Formula; Symmetry; System; Theory; Remark; Result
Co7ReFe8; I4/mmm; close pair; r²SCAN; -; "DOS within ~0.4 eV of E_F 0.454 states/eV per atom; spin polarization near the Fermi level -26.19 %; net spin magnetisation per cell 73.59 μB; largest atomic spin magnetic moment 3.152 μB"
MgY2Rh4P3; C222; -; r²SCAN; -; "lattice constant a 5.541 Å; lattice constant b 5.542 Å; lattice parameter c 10.66 Å"
MgSO4; I41/amd; (100) surface, 9.9 Å film; LDA; -; calculated minimum direct energy gap 5.498 eV
ordered Hf0.5Zr0.5S0.5Se1.5; P2/m; As replacing Se (As_Se) (site 2 of 3), on 1 of 12 sublattice sites; r2SCAN+D3(BJ); -; "lattice constant a 6.467 Å; lattice constant b 3.735 Å; lattice parameter c 12.11 Å; mean dopant-site bond length (CN = 3) 2.649 Å; change in average atomic volume -1.415 %"
Zr3Pt2AuAl3; P31m; neutral Au vacancy (V_Au), cell size N_atoms = 54; r2SCAN+SOC; -; DOS within ~0.4 eV of E_F 0.518 states/eV per atom
Ca2RhAgN; P4/mmm; Cd replacing Ca (Cd_Ca), on 1 of 12 sublattice sites; MACE-MPA-0 (machine-learned potential); -; ΔE_sub 1.56 eV
Zr2TeSe3; Pmn21; -; r2SCAN+D3(BJ); -; formation energy -1.43 eV per atom
orthorhombic LaGaO3; Pnma; Se substituting for O (site 2 of 2), 1 in 24; r²SCAN; doubtful: the cells may differ in a second way, such as a distortion that only some of them made, so their differences needn't come from the stated change; "lattice constant a 5.612 Å; lattice constant b 7.834 Å; lattice parameter c 5.622 Å; mean dopant-site bond length (CN = 2) 2.299 Å; change in average atomic volume 4.490 %"
ordered Ga0.5Al0.5Sb; C222; Se replacing Sb (Se_Sb), on 1 of 16 sublattice sites; optPBE-vdW; doubtful: it includes the strain energy of another functional's geometry; ΔE_sub -0.58 eV
HfNb2WC3; R3m; Zr replacing Nb (Zr_Nb) (3-fold site), on 1 of 14 sublattice sites; HSE06; -; DOS within ~0.4 eV of E_F 0.289 states/eV per atom
Y2CuO4; Cmce; Lu replacing Y (Lu_Y), on 1 of 8 sublattice sites; rev-vdW-DF2; doubtful: it includes the strain energy of another functional's geometry; ΔE_sub 0.18 eV
TiTaCu; P4/nmm; (100) surface, 6.4 Å film; HSEsol; -; calculated VBM–CBM gap 0.00 eV